First-principles data

## BiSbBr6, two-dimensional structure
PBE+D3(BJ) results
formation energy: -0.85 eV/atom

## LiBiPb2O6 (P4/mmm)
WC results
remark: doubtful: it includes the strain energy of another functional's geometry
formation energy: -0.80 eV/atom

## PbBi6S10 (R-3m)
LDA results
formation energy: -0.51 eV/atom

## HfTaO4 (R-3m)
revPBE results
remark: doubtful: it includes the strain energy of another functional's geometry
formation energy: -2.62 eV/atom